Formula; Symmetry; System; Theory; Remark; Result
ScVO3; Pnma; -0.5% uniaxial strain along [010]; r²SCAN; -; magnetization M 0.40 μB/atom
alpha-CuGaO₂; -; uniaxial [112̄0] strain of +1.5%; HSE06; doubtful: two programs disagree under PBEsol; harmonic mean of the directional hole effective masses 2.051 m0
HfO₄Ti; P4̄2₁m, tetragonal; under biaxial strain of +1% in the (001) plane; r²SCAN; -; harmonic mean of the directional hole effective masses 2.518 m0
Mn5Ga2Ge; I-4m2; +2% biaxial strain in the (001) plane; HSE06; not the ground state; mean atomic volume 16.9 Å3/atom